First-principles data

When the reaction SiHCl3(g) → SiHCl2* + Cl* (dissociative adsorption) at the two atoms of one dimer (bare Ge and bare Ge) on otherwise hydrogen-covered germanium (001)-(2×1) surface (2.56 nm² slab cell) is calculated with r2SCAN+rVV10, the zero-point correction to the activation barrier (from the adsorbed state) is -0.01 eV, the zero-point correction to the transition-state energy (relative to the separated reactants) is -0.01 eV, the zero-point correction to the adsorption energy before reaction is 0.01 eV and the zero-point correction to the reaction energy (from the separated reactants to the product) is 0.01 eV. We ran r²SCAN on the Si_C-F_i complex in 4H-SiC (4H, q = -1, C site (4 × Si at 1.88–1.90 Å)) (remark: such values missed their lab check) and found that its initial-state C 1s binding-energy shift from the perfect crystal (mean over 2 atoms 2.6 Å from the defect's centre, the lower in value of 2 sorts there) is -0.71 eV, its initial-state C 1s binding-energy shift from the perfect crystal (mean over 2 atoms 2.6 Å from the defect's centre, the higher in value of 2 sorts there) is -0.63 eV, its initial-state C 1s binding-energy shift from the perfect crystal (one atom 3.4 Å from the defect's centre) is -0.82 eV and its initial-state C 1s binding-energy shift from the perfect crystal (mean over 2 atoms 4.0 Å from the defect's centre) is -0.26 eV. We ran ωB97M-V//r2SCAN+rVV10 on SiH2Cl2 adsorbed on Si(111) with monolayer CH3 termination of the top Si atoms (molecular adsorbate, areal density 0.87 nm⁻²) (remark: not checked against measurements) and found that its adsorption energy (negative if bound) is -0.30 eV. We ran B3LYP-D4/C-PCM with 12 explicit outer waters on [Ca(H2O)8]2+ (solvent: water) (triangular dodecahedral, 2S+1 = 1) and found that its mean bond length from Ca to water is 2.520 Å, its number of hydrogen bonds donated to the outer waters is 13 and its number of hydrogen bonds accepted from the outer waters is 6. We ran r2SCAN+rVV10 on tetragonal (P42/nmc) ZrO2 with La on 6.25% of the cation sites and Nb on 6.25% of the cation sites (stress-free, one quasi-random Zr28La2Nb2O64 cell) and found that its effective coordination number of La is 7.9, its mean bond length of La is 2.414 Å, its effective coordination number of Zr is 6.6, its mean bond length of Zr is 2.153 Å, its effective coordination number of Nb is 4.3 and its mean bond length of Nb is 1.918 Å. We ran r²SCAN on a Ga atom (bonded to 4 O; 3.80 Å from the defect) at an O vacancy holding two H (charge +2; as one H on metal and a hydroxyl; the missing O was bonded to 1 In and 3 Zn; nearest metals Zn at 2.0 Å, Zn at 2.0 Å, In at 2.1 Å, Zn at 2.4 Å and Zn at 3.6 Å) in amorphous 1:1:2 indium-gallium-zinc oxide (remark: not checked against measurements; a learned potential made the glass; without the cell's charged background, about 0.2 eV higher per unit of positive charge; with the core hole its sign may differ) and found that its initial-state Ga 1s binding-energy shift (relative to its element's mean in the defect-free film) is -0.21 eV and its initial-state Ga 1s binding-energy shift (relative to the same atom without the defect) is 0.07 eV. When carbon at the coincidence-lattice interface of copper (111) with the tantalum-terminated (0001) face of WC-type TaN (A = 0.66 nm² per solute, coincidence lattice of 4:3 surface meshes, azimuthal rotation 30°, TaN strained by -0.6% and -0.6%) is calculated with RPBE (remark: the same calculation in r2SCAN missed its lab check; an idealized interface, with no sites tried inside the TaN; the two sides sheared, so it depends on the coverage; the conductor would break within itself first), the Rice-Wang change in the work of separation per solute atom (negative if embrittling) (solute on the TaN fracture surface) is -0.83 eV. We ran HSE06 ΔSCF on an O atom (bonded to 1 Al at 1.77 Å and 2 Hf at 2.05 to 2.57 Å; 1.6 Å from the defect's centre; 0.5 Å into the amorphous HfO2 from the interface) at an O vacancy (charge +2; 1.0 Å into the amorphous Al2O3 from the interface) in a stack of amorphous HfO2 on amorphous Al2O3 (remark: atoms' shifts narrowly missed their lab check; one small model of the interface; includes a wider rearrangement of the stack) and found that its core-level O 1s binding-energy shift (relative to the mean line inside the amorphous HfO2 without the defect) is 0.59 eV. When the reaction Si2H6* → SiH3SiH2* + H* on Mo(110) precovered with 8.9 Cl per nm² (1.12 nm² cell) is calculated with optB88-vdW//rev-vdW-DF2 (remark: the same calculation in rev-vdW-DF2 missed its lab check on clean surfaces' barriers; the layer rearranges into a higher form than its reference, and a lower one may exist; an adsorbed state may be short-lived; the barrier may be far too high, as the top wasn't joined to the reactant; getting through the layer probably has a higher barrier; no saddle, as the path falls straight to the products), the energy of the proposed path's top above the separately adsorbed products is 0.64 eV. We ran r2SCAN on r2SCAN+rVV10 geometries on Ti_Hf at the 180° domain wall on (010) in polar orthorhombic HfO2 (space group Pca2_1) (defect of charge 0 at (0, 0, 0) in paraelectric parent coordinates, one per 53 Å² of wall, tetragonal pattern unreversed, polar layers unshifted) (remark: not checked against measurements) and found that its binding energy to the wall (positive if they attract) is 0.316 eV and its size of its energy difference between the two domains is 0.000 eV. When an O atom (bonded to 3 In at 2.08 to 2.22 Å) in amorphous InGaZnO4 with a low mass density of 5.53 g cm⁻³ (pristine, quenched model 5) is calculated with HSE06 on r2SCAN geometries (remark: such values missed their lab check; a learned potential made the glass), the quadrupole coupling C_Q of ¹⁷O is 2.30 MHz. We ran r²SCAN on Na diffusion via vacancies in Si3 Ti5 [P63/mcm] (substituting for Ti, as a complex with a vacant Ti site) and found that its magnetic moment of Na (in the lowest state) is 0.0 μB, its relaxation volume (in the lowest state) is 1.8 Å³, its shortest Na-Si distance (in the lowest state) is 2.64 Å and its shortest Na-Ti distance (in the lowest state) is 3.10 Å. We ran rev-vdW-DF2 on one Nb atom on suspended single-layer 1H-TaS2 with one O substituting for S on the upper side (remark: not checked against measurements) and found that its barrier to pass through the sheet from where it lands (from above) is 3.07 eV and its barrier to pass through the sheet from where it lands (from below) is 2.72 eV. When inward diffusion of H at the stepped Ir(211) surface (1.4 H atoms/nm², from its most stable site up to 2.15 Å deep to that 2.15 to 4.3 Å deep) is calculated with rev-vdW-DF2, the overall barrier (without zero-point energy) is 0.59 eV, the zero-point correction to the barrier is 0.01 eV and the rate prefactor (300 °C) is 9e+12 s⁻¹. We ran r²SCAN on the point defect O_i in Ta [Im-3m] (energetically preferred site, O with 6 neighboring Ta) and found that its shortest O-Ta distance is 2.03 Å and its distance of O from the nearest ideal Ta site is 1.65 Å. When vacancy-compensated Sc-doped Pca2₁ Hf0.5Zr0.5O2, Sc on 6.25% of cation sites and vacancies on 1.56% of O sites (coherently strained (111) film, +2% biaxial, disorder represented by one Hf15Zr15Sc2O63 quasirandom cell, single ferroelectric domain, 1-axis long, 3-axis parallel to the fluorite-referenced polarization) is calculated with r2SCAN+rVV10 (remark: not checked against measurements), the piezoelectric constant d33,f of a clamped film (along its normal) is 0.24 pm/V.